Simulation summary

crystal & space group & system & theory & remark & result \\
\hline
Ag1 Cu6 & No. 12 & (001) slab, 11.5 Å film & DFT (LDA) & - & workfunction 4.4 eV \\
Br1 Li1 & No. 139 & neutral vacancy on the lithium sublattice (V$_{\mathrm{Li}}$), under +2% of biaxial strain in the (001) plane, 32-atom cell, Br-rich & MACE-MPA-0+D3(BJ) (machine-learned potential) & - & ΔE$_{f}$ -0.1 eV \\
Al1 As2 Bi2 Ga3 & No. 6 & substitutional silicon impurity at the gallium site (Si$_{\mathrm{Ga}}$) (site 3 of 3), 8.33% Si & DFT-PBE & - & cell length a 7.456 Å; unit-cell parameter b 4.319 Å; lattice parameter c 7.487 Å; mean dopant-site bond length (CN = 4) 2.593 Å; volume change per atom 0.268 % \\
Bi2 Sb2 Se3 Te3 & No. 8 & - & DFT-PBE & doubtful & directionally averaged hole effective mass (harmonic mean) 0.441 m_0 \\
As2 Br2 Sc1 V1 & No. 6 & - & PBE+D3(BJ) & - & ΔH$_{f}$ -0.8 eV per atom \\
ordered Hf$_{0.5}$Ti$_{0.5}$O$_{2}$ & No. 12 & (100) slab, 12.1 Å film & DFT-PBEsol & - & ionization potential (IP) 7.4 eV \\
nisbite (NiSb$_{2}$) & - & (001) slab, 9.7 Å film & DFT (LDA) & - & surface energy σ 1.3 J m⁻² \\
ZrTe5 & Cmcm & sheet, 3 layers & r²SCAN+D3(BJ) & - & mean nearest-neighbour (NN) spacing 2.887 Å; thickness t measured between outermost atomic centres 20.20 Å; mean interlayer d-spacing 7.392 Å \\